First-principles data

crystal; symmetry; system; functional; result; experiment
Ge23N32Te; R-3m; no spin; r2SCANh; mass density 6.65 g/cm³; -
Y₄MgSi₃; I4/mcm; -; r2SCAN; "mass density 4.16 g/cm³; energy relative to the most stable decomposition products 23 meV/atom; cohesive energy E_c 4.76 eV atom⁻¹; density of states at the Fermi level 0.64 per eV per atom"; -
MgIn₁₀Se₁₀S₆; C2/m; -; r2SCAN+rVV10; "mass density 5.31 g/cm³; cohesive energy E_c 3.47 eV atom⁻¹"; -
W₂ReRh₃; P2/m; -; r2SCAN; "mass density 16.56 g/cm³; energy relative to the most stable decomposition products 55 meV/atom; cohesive energy E_c 6.79 eV atom⁻¹; density of states at the Fermi level 0.62 per eV per atom"; -
CdBeS₂; P2₁2₁2₁; -; r2SCAN+rVV10; "mass density 3.94 g/cm³; cohesive energy E_c 3.77 eV atom⁻¹"; -
BaY₄Ga₅; Cmcm; -; r2SCAN+rVV10; "mass density 5.25 g/cm³; energy relative to the most stable decomposition products 52 meV/atom; cohesive energy E_c 4.14 eV atom⁻¹; density of states at the Fermi level 0.52 per eV per atom"; -
Mg11V10O21; P-3m1; -; r2SCAN; "mass density 4.60 g/cm³; energy relative to the most stable decomposition products 22 meV/atom; cohesive energy E_c 5.59 eV atom⁻¹"; -
TeO₂; C2/c; -; r2SCAN+rVV10; "mass density 5.77 g/cm³; cohesive energy E_c 3.84 eV atom⁻¹"; "TeO2 (P41212): cohesive energy = 3.57 eV per atom (heats of formation); TeO2 (tetragonal 422, P41212): density = 5990 kg/m³"
Sr₃Pd₄H₁₂; Im-3m; -; r2SCAN; "mass density 5.56 g/cm³; energy relative to the most stable decomposition products 7 meV/atom; cohesive energy E_c 3.08 eV atom⁻¹; density of states at the Fermi level 0.17 per eV per atom"; -
ordered Mg₀.₅Cd₀.₅S; R-3m; -; r2SCAN+rVV10; "mass density 4.43 g/cm³; energy relative to the most stable decomposition products 40 meV/atom; cohesive energy E_c 3.53 eV atom⁻¹"; -
AlN; P42/mnm; -; LDA; "mass density 3.20 g/cm³; energy relative to the most stable decomposition products 40 meV/atom"; AlN (2H, P63mc): density = 3.26 g/cm³
SnGeO₃; P-31m; -; r2SCAN; "mass density 3.81 g/cm³; cohesive energy E_c 4.79 eV atom⁻¹"; -
Y₂Se₃; Fddd; -; r2SCAN; "mass density 4.73 g/cm³; energy relative to the most stable decomposition products -94 meV/atom; cohesive energy E_c 5.36 eV atom⁻¹"; density = 5.13 g/cm³
α-HfNBr; -; -; rev-vdW-DF2; "mass density 7.10 g/cm³; energy relative to the most stable decomposition products 25 meV/atom"; -
K₂LiCrF₆; Fm-3m; -; r2SCAN+U; "mass density 3.33 g/cm³; energy relative to the most stable decomposition products -37 meV/atom"; -
ordered In₀.₅Al₀.₅N; Pmc2₁; -; r2SCAN; "mass density 5.52 g/cm³; energy relative to the most stable decomposition products 39 meV/atom; cohesive energy E_c 4.72 eV atom⁻¹"; -